Calculated properties

According to PBE0-D3(BJ), gaseous MoF5 has a shortest Mo-F distance (centre to ligand) of 1.789 Å, a longest Mo-F distance (centre to ligand) of 1.863 Å, an intrinsic atomic orbital charge on the central Mo of 2.16 e and a Bader charge on the central Mo of 2.90 e.
At the ωB97X-D3(BJ) level, gaseous MoF4Cl⁻ (triplet, anion of: chlorotetrafluoromolybdenum) shows a shortest Mo-F distance (center to ligand) of 1.865 Å, a longest Mo-F distance (center to ligand) of 1.961 Å, a Mo-Cl distance of 2.414 Å, a smallest Cl-Mo-F angle of 91 degrees, a largest Cl-Mo-F angle of 180 degrees and a smallest F-Mo-F angle of 89 degrees.